Calculated properties

formula  symmetry  system  method  remark  result
HfZrO4  Pc  Pt on Hf's site, polar orthorhombic phase, Hf and Zr in alternate (001) planes, charge -3, spin 1/2, about C1 symmetry, nucleus: Pt with 3 O at 2.00 to 2.26 Å, 1 Zr at 2.77 Å and 1 Hf at 2.94 Å, part of the defect and with the most spin  r²SCAN on HSE06 geometries  transition-metal guests' couplings missed their lab check; this charge is never the stable one; the orbital term is left out, and may be large; in a test radical the isotropic part was over 25% off the all-electron value  anisotropic ¹⁹⁵Pt hyperfine coupling constant b (A∥ = a + 2b) -186 MHz
zinc-blende GaAs  F-43m  Cu on Ga's site next to interstitial Li, charge -1  r2SCAN meta-GGA  -  average partial charge from Bader analysis of 3 arsenic atoms 2.3 Å away from the defect center -0.68 e; average partial charge from Bader analysis of 3 gallium atoms 3.3 Å away from the defect center 0.57 e; net atomic charge from Bader analysis for one As atom 3.5 Å from the center of the defect -0.60 e; average partial charge from Bader analysis of 3 arsenic atoms 3.8 Å away from the defect center -0.74 e; net atomic charge from Bader analysis for one Ga atom 4.1 Å from the center of the defect 0.66 e; average partial charge from Bader analysis of 3 gallium atoms 4.9 Å away from the defect center 0.66 e
tetragonal ZrO₂ in P42/nmc with Sr at 3.12% of the cation sites, compensating O vacancies at 1.56% and non-compensating O vacancies at 1.56% of the O sites  -  zero stress, one Zr₃₁SrO₆₂ special quasirandom structure (SQS)  DFT (PBEsol)  not checked against measurements  shortest pseudocubic lattice parameter 5.087 Å; middle pseudocubic lattice parameter 5.087 Å; maximum pseudocubic lattice parameter 5.170 Å
reaction SiH3N(CH3)2* → N(CH3)2* + SiH3* on Si-terminated CoSi2(111) precovered with 3.4 acac per nm²  -  1.49 nm² cell, acac: acetylacetonate  r²SCAN+rVV10//rev-vdW-DF2  the same calculation in rev-vdW-DF2 missed its lab check on clean surfaces' barriers; the surface itself rearranges; the layer rearranges into a lower form than its reference; an adsorbed state may be short-lived; it may split as it lands; the layer has a lower arrangement that the search missed; counts from the reactant's rearranged layer; the top may be too high, as its layer is in a higher form than the reactant's  forward activation barrier from the adsorbed reactant 1.60 eV
O vacancy with 2 added H near the interface of Al₂O₃ on As-terminated GaAs(001)  -  1.8 Å into amorphous Al₂O₃ from interface 1, the upper As-terminated GaAs(001) face against Al₂O₃  HSE06 hybrid DFT  one site in one model; not checked against measurements  ΔE(passivation) with H₂ molecules as the source or sink of atoms, for εF at midgap in GaAs (negative values exothermic) -0.28 eV
aqueous [TiO(C2H4NO2)2(OH)2]²⁻  -  distorted octahedral, singlet, ligand bound by 2 amine N and 1 carboxyl O; ligand, in any protonation state: glycinate  B3LYP-D4/C-PCM with no outer waters  -  d(O–H) of the most positively charged hydrogen 0.968 Å; zero-point vibrational energy 440.0 kJ/mol; coordination number of Ti 6
third transition state in the aqueous cleavage of the Sc-O bond of Sc(OH)2(H2O)-OSi(OH)3 (a cluster model of a silicate of Sc) by HCl  -  3 further explicit waters, etchant at 1 mol/L, its parts already together, a path on which the metal first binds the new group; at this point: Sc-O breaks  ωB97M-V/SMD//B3LYP-D4  -  Wiberg bond order (WBO) of the scandium–oxygen bond to the leaving group 0.06; charge of the central Sc in Knizia's intrinsic atomic orbital scheme 1.28 e; IAO partial charge of the leaving oxygen atom -0.88 e
interstitial B at the Si-terminated CoSi₂(111)/Ru(0001) coincidence interface  -  one solute per 0.86 nm² of interface, lattice-matched at 7:13 surface cells with a 5.2° twist, mismatch strain of 2% and 2% taken up by Ru  r2SCAN meta-GGA  this method missed its lab check; an idealized interface, with no sites tried inside the Ru; it's nearly two separate defects in one place; on the faces it's nearly two separate defects; the conductor would break within itself first  Δ(2γ_int) per solute atom in the Rice-Wang model, solute on the CoSi₂ fracture surface (negative = embrittling) 0.40 eV; change in work of separation per unit area, solute on the CoSi₂ fracture surface 0.07 J/m²
bare Ge(111), with adatoms and rest atoms (2×2)  -  etch step F2(g) → 2 F (each on 1 Ge) (F2 breaking its F-F bond), 1.66 nm² cell  r²SCAN+rVV10  its k-points omit Γ, so the gap may be too wide  highest occupied orbital energy of the initial slab on the absolute vacuum scale -4.79 eV; vacuum-referenced lowest unoccupied eigenvalue of the slab prior to the step -4.20 eV
amorphous mixed oxide of indium, gallium and zinc in the atomic proportions 2:1:1  -  O atom (bonded to 1 In, 2 Ga and 1 Zn; 3.44 Å from the defect) at an O vacancy with one H 3.1 Å away (charge -1; as H on metal; the missing O was bonded to 1 Ga and 2 Zn; the metals nearest to the vacant site are Zn at 1.6 Å, Ga at 1.6 Å, Zn at 2.2 Å, Zn at 2.6 Å and In at 3.3 Å)  HSE06 on r²SCAN geometries  such values missed their lab check; a learned potential made the glass; the structure isn't a minimum in HSE06; it may ionize in a larger cell; metals trap two of the electrons, and in HSE06 such forms are almost never as stable as charge +1; the sign means little, as η is near 1  nuclear quadrupole coupling constant C_Q of ¹⁷O 3.87 MHz
regular Si-Si bond with added H and F near the interface of SiO2 on Si0.75Ge0.25(001) strained to Si  -  within Si₀.₇₅Ge₀.₂₅, 1.6 Å from interface no. 1  HISS  one site in one model; one charge is only metastable; the passivant doesn't stay bonded at the defect; the defect moves or rebonds away from this site; the same calculation in HSE06 missed its lab check  (+2/+1) charge transition level above the VBM of Si₀.₇₅Ge₀.₂₅ -0.80 eV
sapphire (Al₂O₃)  -  Ca_Al-Va_O pair, charge +2, spin 1/2, about C1 symmetry, nucleus: O with 3 Al at 1.89 to 2.02 Å and 1 Ca at 2.78 Å, with the most spin  r²SCAN on HSE06 geometries  in a test radical the isotropic part was over 25% off the all-electron value  a_iso(¹⁷O) -88.9 MHz; A_dip(¹⁷O) (A∥ = A_iso + 2A_dip) -106 MHz
Dy₂O₃  Ia3̄  Cr_Dy, site 8a, first shell 6 × O at 2.28 Å on average, μi = μi(elemental)  r²SCAN with HSE06 band edges  the guest's 4f shell is frozen; not checked against measurements  formation energy ΔEf with the Fermi level at the center of the bandgap 4.47 eV; most stable charge state with the Fermi level at midgap 0.00 e
O vacancy near the interface of a-Al₂O₃ on In₂O₃(001) in the bixbyite (Ia-3) structure  -  interface 2, depth 5.1 Å into a-Al₂O₃, 3 aluminum neighbors  HISS  one site in one model; a nearby site is lower; a lower state of another sort isn't counted; the defect moves or rebonds away from this site; a lower structure may be missing; the same calculation in HSE06 missed its lab check  Hubbard U of the defect level, U_eff, with q = +1 as the middle charge state -0.76 eV
antiferrodistortive SrTiO₃  -  Co_Ti, μ_tot(q = +1) = 2 μB, μ_tot(q = 0) = 1 μB  HISS  the same atoms are lower as another defect; the spin is unsure; depends on the cell's size; may include a distortion of the host itself; such values missed their lab check  luminescence band width at 0 K for capture of an electron by the defect with charge +1 0.53 eV
clean Ni(111) single-crystal surface  -  ordered monolayer of the carboxylic acid C12H24O2 (R-COOH → RCOO* + ½ H2, R = undecyl), molecular coverage 5.5 nm⁻², 2 per periodic cell  optB88-vdW on rev-vdW-DF2 geometries  this kind of calculation missed its lab check; such changes were mostly too negative; noisy by about 0.05 eV  work function shift relative to the uncoated surface -1.44 eV
pre-reaction complex for the gas-phase abstraction reaction WO₂Cl₂ + SiCl₃ → WO₂Cl + SiCl₄  -  doublet state  ωB97X-D3(BJ)  -  distance between the W and Cl atoms whose bond is broken in the reaction 2.25 Å; bond order (Mayer) of the W–Cl bond broken on going from reactants to products 1.12; distance between the Si and Cl atoms that become bonded in the reaction 4.28 Å; MBO(Si–Cl) for the bond formed during the reaction 0.00
polar orthorhombic (Pca21) Hf0.5Zr0.5O2 with Ba on 3.12% of the cation sites and compensating vacancies on 1.56% of the O sites  -  (111) film at -3% biaxial strain, one quasi-random Zr16Hf15BaO63 cell, uniform polarization reversal with oxygen crossing the cation planes, through Pbcm  DFT (PBEsol)  the same calculation in r2SCAN+rVV10 missed its lab check; real films switch at far lower fields  intrinsic coercive field for forward switching, from the steepest slope of the energy path 15.6 MV/cm; intrinsic coercive field from max. dE/dP along the path, backward switching 18.0 MV/cm
(110)-oriented NiF₂ surface  -  reaction Ni* + TMEDA(g) → Ni(TMEDA)* (TMEDA = tetramethylethylenediamine) at a top Ni atom (originally bonded to 5 F), periodic surface cell, 1.20 nm² in area  ωB97M-V//r²SCAN+rVV10  not checked against measurements  reaction energy of ligand uptake -3.08 eV
m-ZrO₂  -  Pt_Zr, charge -1, spin 1/2, about C1 symmetry, nucleus: Zr with 7 O at 1.99 to 2.32 Å, 3.97 Å from the atom with the most spin  DD-PBE0 on HSE06 geometries  not checked against measurements; this charge is never the stable one  e²qQ/h (⁹¹Zr) -31.8 MHz
a-In-Zn-O (cation ratio In:Zn = 5:1)  -  O atom (bonded to 3 In; 3.44 Å from the defect) at an O vacancy (charge 0; the missing O was bonded to 3 In; nearest metals In at 2.3 Å, In at 2.3 Å, In at 2.4 Å, In at 2.8 Å and In at 3.2 Å)  r2SCAN meta-GGA  not checked against measurements; a learned potential made the glass; with the core hole its sign may differ  O 1s binding energy shift in the initial-state approximation, relative to the O mean in the pristine film 0.39 eV; change in the atom's initial-state O 1s binding energy on introducing the defect -0.01 eV
a-In-Ga-O (cation ratio In:Ga = 3:1)  -  O atom (neighbours In at 2.22 Å (which has 5 O), In at 2.22 Å (5 O), In at 2.23 Å (5 O), In at 2.25 Å (6 O); 2.55 Å from the defect) at an O vacancy holding one H (charge +1; as H on metal; the missing O was bonded to 4 In; nearest metals In at 2.0 Å, In at 2.2 Å, In at 2.4 Å, In at 2.6 Å and In at 3.3 Å)  r²SCAN ΔSCF  not checked against measurements; a learned potential made the glass; without the cell's charged background, about 0.2 eV higher per unit of positive charge  XPS chemical shift ΔEb of the O 1s level relative to its mean in the defect-free film 0.40 eV
amorphous mixed oxide of indium, gallium and zinc in the atomic proportions 5:1:6  -  O atom (bonded to 2 In and 2 Zn; 3.05 Å from the defect) at interstitial H (charge -1; as a hydroxyl; nearest metals In at 2.6 Å, In at 2.6 Å, In at 2.6 Å, Ga at 2.7 Å and Zn at 2.9 Å)  r2SCAN meta-GGA  such values missed their lab check; a learned potential made the glass; it may ionize in a larger cell; metals trap two of the electrons, and in HSE06 such forms are almost never as stable as charge +1; includes a lasting rearrangement of the glass  nuclear quadrupole coupling constant C_Q of ¹⁷O 2.79 MHz; asymmetry ηQ of the quadrupole coupling tensor 0.84
SiH₃N(CH₃)₂(ads) → SiH₂N(CH₃)₂(ads) + H(ads) on Si-terminated PtSi(011), axes b < a < c, at an Cl precoverage of 6.3 nm⁻²  -  slab area 1.58 × 10⁻¹⁴ cm² per cell  harmonic transition-state theory on rev-vdW-DF2  this method missed its lab check on clean surfaces' barriers; may be too fast, as any rise to the separated fragments isn't counted  log10 of the rate constant of the forward reaction in s⁻¹ at 200 °C 1.2; log10 of the rate constant of the forward reaction in s⁻¹ at 300 °C 2.8; log10 of the rate constant of the forward reaction in s⁻¹ at 400 °C 3.9; log10 of the reactive sticking coefficient at 300 °C, neglecting site blocking by the layer -11.0
a-Ga-Zn-O (cation ratio Ga:Zn = 2:1)  -  O atom (bonded to 3 Ga; 2.62 Å from the defect) at an O vacancy (charge +2; the missing O was bonded to 3 Ga; nearest metals Ga at 2.3 Å, Ga at 2.4 Å, Ga at 2.7 Å, Zn at 2.9 Å and Ga at 3.1 Å)  r2SCAN meta-GGA  not checked against measurements; a learned potential made the glass; includes a lasting rearrangement of the glass; without the cell's charged background, about 0.2 eV higher per unit of positive charge; with the core hole its sign may differ  O 1s binding energy shift in the initial-state approximation, relative to the O mean in the pristine film 1.04 eV; change in the atom's initial-state O 1s binding energy on introducing the defect 0.61 eV
α-cristobalite SiO2(101) with 2.4 OSiMe3 and 2.4 OH per nm²  -  O atom (in a molecule with no bond to the surface; bonded to C; accepting an H bond from O) of intact adsorbed butanal, coverage 0.61 per nm²  r²SCAN ΔSCF on r²SCAN+rVV10 geometries  its lab check passed, but had no case like this; one of several forms of this termination; at best metastable, as a reacted form is lower  initial-state component of the O 1s binding energy shift with respect to the substrate line 0.44 eV
a-Ga-Zn-O (cation ratio Ga:Zn = 5:1)  -  O atom (neighbours Ga at 1.90 Å (which has 3 O), Ga at 1.92 Å (4 O), Ga at 1.95 Å (5 O); 6.61 Å from the defect) at an O vacancy (charge +1; the missing O was bonded to 4 Ga; nearest metals Ga at 1.8 Å, Ga at 2.0 Å, Ga at 2.2 Å, Ga at 2.4 Å and Ga at 3.0 Å)  LAK on r²SCAN geometries  not checked against measurements; a learned potential made the glass; this form is never the stable one in HSE06  ¹⁷O isotropic hyperfine coupling constant -95.0 MHz; ¹⁷O hyperfine principal value (smallest in magnitude) -83.0 MHz; intermediate-magnitude principal value of the ¹⁷O hyperfine tensor -83.0 MHz; principal value of A(¹⁷O) with the largest magnitude -118 MHz
monoclinic HfO2  P21/c  Ti on Hf's site next to interstitial O, charge +1, C1 symmetry  PBEsol at r²SCAN's lattice  -  O-O bond distance at the defect site 1.389 Å
decomposition of SiIOCH(CH₃)₂* into SiOCH(CH₃)₂* and I* over Si/Ti-terminated TiSi₂(131) in the C54 phase (lattice constants ordered a < b < c)  -  -  rev-vdW-DF2  this method missed its lab check  forward activation barrier from the adsorbed reactant 0.02 eV
elementary step SiH₂Cl₂* → SiH₂Cl* + Cl* on the Si termination of TaSi₂(101̄2) at 7.9 nm⁻² Br precoverage  -  slab area 1.53 × 10⁻¹⁴ cm² per cell  r²SCAN+rVV10//rev-vdW-DF2  the same calculation in rev-vdW-DF2 missed its lab check on clean surfaces' barriers; the layer has a lower arrangement that the search missed; the surface itself rearranges; the layer rearranges into a higher form than its reference, and a lower one may exist; may include a further rebuilding of the surface; only an estimate, as no saddle converged  transition-state energy relative to the gas-phase reactant 2.20 eV
clean (110)-oriented GaSb surface  -  reaction SiH4(g) → SiH3* + H* (dissociative adsorption; SiH3 goes to the Ga atom and H to the Sb atom) at two bonded surface atoms (bare Ga and bare Sb), slab model with a 1.58 nm² lateral cell  r²SCAN+rVV10  this method missed its lab check on barriers  Ea from the adsorbed state 1.15 eV; ETS relative to separated reactants 0.82 eV; reverse reaction barrier 0.64 eV; max(Ej − Ei) over all states i and later states j of the reaction path 1.15 eV
HfN  Fm3̄m  freestanding [110]-oriented nanowire, 0.6 nm in diameter,, 8-atom Hf₄N₄ repeat unit, axial transport at 300 K  RPBE on rescaled r²SCAN geometries  not checked against measurements; very sensitive to the Fermi level  Sharvin conductance 1.31 G₀; area-specific ballistic conductance G_bal/A 0.345 ×10¹⁵ S/m²; ballistic G/A as a fraction of the bulk value 0.305; conductivity ratio σ/σ_bulk assuming equal, constant relaxation times 0.127; ratio of majority-spin to total ballistic conductance 56 %